Computed values

| crystal | symmetry | method | remark | result |
|---|---|---|---|---|
| WRuCN | No. 109 | PET-OMat-S (machine-learned potential) | - | lowest zone-center optical phonon frequency (negative if imaginary) -127.8 cm^-1 |
| Zr2N | No. 58 | HSE | doubtful: it includes the strain energy of another functional's geometry | relative energy E_rel (reference: P42/mnm structure) 0.03 meV/atom |
| TiYB4 | No. 191 | GGA-PBEsol | - | density of states within about 0.2 eV of the Fermi energy 0.259 states/eV per atom; Hill-averaged shear modulus GH 213.9 GPa; Young's modulus (Voigt–Reuss–Hill average) 480.0 GPa; C11 524.4 GPa; C12 41.00 GPa; C13 93.36 GPa |
| K3Rb3OSe2 | No. 42 | WC | - | harmonic mean of the directional hole effective masses 0.712 m0 |